First-principles data

transition-state theory on r2SCAN+rVV10 predicts that the reaction Hf(NMe2)4 → C8H23HfN4* + H* (by C-H scission; Hf(NMe2)4 = tetrakis(dimethylamido)hafnium) at a full inhibitor layer of C6H6 (bound by C6H6 → C6H6*; 2.5 per nm²), less one molecule per cell, on Ru(0001) (clean surface) (1.57 nm² cell, gas at 10 Pa) (remark: not checked against measurements; an unconfirmed saddle; assumes that the H is carried off; no path to this product was searched; the inhibitors move aside, over an unknown barrier; with estimated vibrations) has a log10 of the net rate per site in s⁻¹, ignoring competing reactions (150 °C) of -0.9, a log10 of the net rate per site in s⁻¹, ignoring competing reactions (250 °C) of -2.0 and a log10 of the net rate per site in s⁻¹, ignoring competing reactions (350 °C) of -2.7. transition-state theory on optB88-vdW//r2SCAN+rVV10 gives the reaction CoCp(CO)2 → Co(C5H5)(CO)* + CO (CoCp(CO)2 = dicarbonyl(cyclopentadienyl)cobalt) at a full inhibitor layer of bis(dimethylamino)dimethylsilane (bound by SiMe2(NMe2)2 + H* → SiC4H12N* + C2H7N; 0.7 per nm²) on methylated amorphous SiO2 with 2.8 Si-CH3/nm² and 1.4 OH/nm² (model of SiOCH) (1.45 nm² cell, gas at 10 Pa) (remark: not checked against measurements; one patch of a glass that a learned potential made; the slab may have a lower form; with estimated vibrations) a log10 of the net rate per site in s⁻¹, ignoring competing reactions (150 °C) of -21.5, a log10 of the net rate per site in s⁻¹, ignoring competing reactions (250 °C) of -17.5 and a log10 of the net rate per site in s⁻¹, ignoring competing reactions (350 °C) of -14.8. transition-state theory on rev-vdW-DF2//r2SCAN+rVV10 predicts that the reaction [C2H2O2]H* + RuO4 → [C2H2O2]ORuO2(OH)* at a full inhibitor layer of acetic acid (bound by AcOH → C2H3O2* + ½ H2; 6.7 per nm²) on Cu(111) (clean surface) (1.48 nm² cell, gas at 10 Pa) (remark: not checked against measurements; from a constrained structure, not a true saddle; the adsorbed precursor is ionized, so this holds only at about one per cell; the product can fall back, so it assumes a further step that takes 1 s; with estimated vibrations) has a log10 of the net rate per site in s⁻¹, ignoring competing reactions (150 °C) of -4.4, a log10 of the net rate per site in s⁻¹, ignoring competing reactions (250 °C) of -6.0 and a log10 of the net rate per site in s⁻¹, ignoring competing reactions (350 °C) of -7.1. transition-state theory on r2SCAN+rVV10 gives the reaction N-H* + CoCp(CO)2 → N-Co(CO)2* + CpH (CoCp(CO)2 = dicarbonyl(cyclopentadienyl)cobalt) on amorphous Si3N4 with 4.3 NH2 and 4.3 NH per 100 Å² of surface (1.16 nm² cell, gas at 10 Pa) (remark: this method missed its lab check on sticking probabilities; its edge-sharing tetrahedra may be unusually reactive; one patch of a glass that a learned potential made; the slab has a lower form; with estimated vibrations) a log10 of the net rate per site in s⁻¹, ignoring competing reactions (150 °C) of -14.7, a log10 of the net rate per site in s⁻¹, ignoring competing reactions (250 °C) of -12.4, a log10 of the net rate per site in s⁻¹, ignoring competing reactions (350 °C) of -10.7 and a log10 of the net rate per site in s⁻¹, ignoring competing reactions (450 °C) of -9.6. transition-state theory on optB88-vdW//r2SCAN+rVV10 gives the reaction Mo(CO)6 → Mo(CO)6* (between the inhibitors) at a full inhibitor layer of ethanol (bound by EtOH → C2H5O* + ½ H2; 6.7 per nm²) on W(110) (clean surface) (1.48 nm² cell, gas at 10 Pa) (remark: not checked against measurements; from a constrained structure, not a true saddle; the inhibitors move aside, over an unknown barrier; the top may be a constrained point on the way into the layer; with estimated vibrations) a log10 of the net rate per site in s⁻¹, ignoring competing reactions (150 °C) of -29.8, a log10 of the net rate per site in s⁻¹, ignoring competing reactions (250 °C) of -24.6 and a log10 of the net rate per site in s⁻¹, ignoring competing reactions (350 °C) of -20.9. transition-state theory on optB88-vdW//r2SCAN+rVV10 gives the reaction [C5H9O2]* + Hf(NMe2)4 → NMe2* + [C5H9O2]Hf(NMe2)3* (Hf(NMe2)4 = tetrakis(dimethylamido)hafnium) at a full inhibitor layer of pivalic acid (bound by tBuCOOH + OH* → C5H9O2* + H2O; 3.3 per nm²) on amorphous HfO2 surface bearing 6.7 OH groups per nm² (1.19 nm² cell, gas at 10 Pa) (remark: not checked against measurements; a chelated product may be lower; a higher saddle may lie on the way; a product has no bond to the surface, and might desorb; an unconfirmed saddle; one patch of a glass that a learned potential made; the product can fall back, so it assumes a further step that takes 1 s; with estimated vibrations) a log10 of the net rate per site in s⁻¹, ignoring competing reactions (150 °C) of -23.6, a log10 of the net rate per site in s⁻¹, ignoring competing reactions (250 °C) of -23.0 and a log10 of the net rate per site in s⁻¹, ignoring competing reactions (350 °C) of -22.6. transition-state theory on rev-vdW-DF2//r2SCAN+rVV10 gives the reaction Si(NCO)4 → Si(NCO)3* + NCO* on Mo(110) (clean surface) (1.12 nm² cell, gas at 10 Pa) (remark: this method missed its lab check on sticking probabilities; the product can fall back, so it assumes a further step that takes 1 s) a log10 of the net rate per site in s⁻¹, ignoring competing reactions (150 °C) of -0.4, a log10 of the net rate per site in s⁻¹, ignoring competing reactions (250 °C) of -0.2, a log10 of the net rate per site in s⁻¹, ignoring competing reactions (350 °C) of -0.1 and a log10 of the net rate per site in s⁻¹, ignoring competing reactions (450 °C) of 0.0. transition-state theory on rev-vdW-DF2//r2SCAN+rVV10 gives the reaction [C5H9O2]* + MoO2Cl2 → Cl* + [C5H9O2]MoO2Cl* at a full inhibitor layer of pivalic acid (bound by tBuCOOH → C5H9O2* + ½ H2; 3.9 per nm²), less one molecule per cell, on bare (100) face of TiN (1.78 nm² cell, gas at 10 Pa) (remark: not checked against measurements; a higher saddle may lie on the way; an unconfirmed saddle; other bonds change too; the adsorbed precursor is ionized, so this holds only at about one per cell; the product can fall back, so it assumes a further step that takes 1 s; with estimated vibrations) a log10 of the net rate per site in s⁻¹, ignoring competing reactions (250 °C) of -27.5, a log10 of the net rate per site in s⁻¹, ignoring competing reactions (400 °C) of -24.8 and a log10 of the net rate per site in s⁻¹, ignoring competing reactions (550 °C) of -23.0.